Computed values

r2SCAN gives the yttrium scandium nitride Y2ScN3 in #164 a hole effective mass (harmonic mean over directions) of 0.419 m_e.
TASK gives Cd3MgSSe3 in #8 a hole effective mass (harmonic mean over directions) of 0.497 m_e.
r2SCAN+rVV10 gives Li2Ta5NbO16 in Pc (remark: doubtful) a hole effective mass (harmonic mean over directions) of 2.219 m_e.
HLE17 gives AlGaMgSe2S2 in #5 a hole effective mass (harmonic mean over directions) of 1.499 m_e.
HSE06 gives LiNaH2Se2 in #34 a hole effective mass (harmonic mean over directions) of 1.009 m_e and a largest normal-mode wavenumber at the simulation cell's Brillouin-zone center of 2417 1/cm.
LDA (VWN) predicts that a sheet of GeSe in R-3m (1 layer) (remark: doubtful) has a hole effective mass (harmonic mean over directions) of 1.637 m_e.
PBEsol gives the hafnium titanium nickel silicide HfTi3Ni4Si4 in #215 a hole effective mass (harmonic mean over directions) of 1.046 m_e, a Voigt–Reuss–Hill shear modulus of 98.35 GPa, a Hill-averaged Young's modulus of 247.2 GPa, a largest normal-mode wavenumber at the simulation cell's Brillouin-zone center of 383.1 1/cm, an energy of mixing ΔE_mix (reference states: TiNiSi and HfNiSi, both in space group F-43m) of 11.17 meV per atom and a Poisson's ratio νH in the Hill approximation of 0.257.
PBEsol predicts that CdZnMg2TeSe3 in #8 has a hole effective mass (harmonic mean over directions) of 0.393 m_e.
PBEsol predicts that the lithium tantalum niobium oxide Li4Ta7Nb5O32 in #1 (remark: doubtful) has a hole effective mass (harmonic mean over directions) of 2.198 m_e.
PBEsol predicts that the barium calcium zinc phosphide BaCaZnP2 in #36 has a hole effective mass (harmonic mean over directions) of 0.563 m_e, a Voigt–Reuss–Hill shear modulus of 33.39 GPa, a Hill-averaged Young's modulus of 82.84 GPa, a Poisson's ratio νH in the Hill approximation of 0.240 and a polycrystalline longitudinal sound velocity of 4.810 km/s.
r2SCAN predicts that PdNi3ZrHf2As4 in #8 has a hole effective mass (harmonic mean over directions) of 0.556 m_e and an energy of mixing ΔE_mix (reference states: Hf2ZrNi4As4 and Hf2ZrPd4As4, both in space group I-42m) of 5.789 meV per atom.
r2SCAN+D3(BJ)-ATM gives zinc-blende MgSe a hole effective mass (harmonic mean over directions) of 0.570 m_e.
PBEsol+D3(BJ) predicts that Al3InP2Sb2 in #5 has a hole effective mass (harmonic mean over directions) of 0.228 m_e.
LAK gives an isolated sheet of SnSSe in #186 (2-layer slab) a hole effective mass (harmonic mean over directions) of 0.444 m_e.
SCAN+rVV10 predicts that KClF2 in R-3m (remark: doubtful) has a hole effective mass (harmonic mean over directions) of 3.577 m_e.
r2SCAN predicts that the yttrium molybdenum nitride YMoN3 in #26 has a hole effective mass (harmonic mean over directions) of 1.139 m_e.
rev-vdW-DF2 gives the hafnium platinum sulfide HfPtS4 in #12 a hole effective mass (harmonic mean over directions) of 0.660 m_e.
PBEsol predicts that NaSe in P63/mmc (remark: doubtful) has a hole effective mass (harmonic mean over directions) of 0.441 m_e.
r2SCAN predicts that CuBaBSe3 in #12 (remark: doubtful) has a hole effective mass (harmonic mean over directions) of 0.741 m_e.
HISS predicts that KAuBr3 in C2/m (remark: doubtful) has a hole effective mass (harmonic mean over directions) of 0.572 m_e.
r2SCAN predicts that BiAsS3 in Pnma (remark: doubtful) has a hole effective mass (harmonic mean over directions) of 0.427 m_e.
r2SCAN predicts that Hf3SiO8 in #71 has a hole effective mass (harmonic mean over directions) of 1.714 m_e, a Voigt–Reuss–Hill shear modulus of 114.5 GPa, a Hill-averaged Young's modulus of 296.3 GPa, a Poisson's ratio νH in the Hill approximation of 0.294, a polycrystalline longitudinal sound velocity of 6.778 km/s and a transverse elastic wave velocity in the polycrystal of 3.658 km/s.
PBEsol predicts that InZn2AsN4 in #31 (remark: doubtful) has a hole effective mass (harmonic mean over directions) of 0.397 m_e.
r2SCAN gives Cd6Te4SSe in Cm a hole effective mass (harmonic mean over directions) of 0.262 m_e and an energy of mixing ΔE_mix (reference states: Cd6S5Se and Cd6Te5Se, both in space group Cm) of 11.60 meV per atom.
r2SCAN gives an isolated sheet of InSiS3 a hole effective mass (harmonic mean over directions) of 3.167 m_e.
PBEsol+U+SOC predicts that the molybdenum indium oxide MoInO4 in #65 has a hole effective mass (harmonic mean over directions) of 1.407 m_e, a largest local spin magnetic moment μ_spin of 0.974 μB and a largest single-atom μ_orb (magnitude) of 0.045 μB.
LDA gives GaInCdGeN4 in #82 a hole effective mass (harmonic mean over directions) of 0.216 m_e.
GLLB-SC predicts that a sheet of HfPt2S2Se4 in C2/m (2 layers) has a hole effective mass (harmonic mean over directions) of 0.790 m_e.
PBEsol gives Ag2BeSiTe3Se in #1 a hole effective mass (harmonic mean over directions) of 0.211 m_e, a Voigt–Reuss–Hill shear modulus of 20.62 GPa, a Hill-averaged Young's modulus of 55.06 GPa, a largest normal-mode wavenumber at the simulation cell's Brillouin-zone center of 468.0 1/cm, a median energy of optical transitions of 3.702 eV and an energy of mixing ΔE_mix (reference states: BeAg2SiTe4 and BeAg2SiSe4, both in space group I-4) of 8.930 meV per atom.
r2SCAN+D3(BJ) gives the hafnium zirconium tin sulfide Hf2ZrSnS8 in #6 a hole effective mass (harmonic mean over directions) of 0.831 m_e.
r2SCAN gives Pt3Zn2O8 in C2/m a hole effective mass (harmonic mean over directions) of 1.569 m_e.
PBEsol gives Ag2CsBr2Cl in #40 a hole effective mass (harmonic mean over directions) of 1.286 m_e and an energy of mixing ΔE_mix (reference states: CsAg2Br3 and CsAg2Cl3, both in space group Cmcm) of -0.152 meV per atom.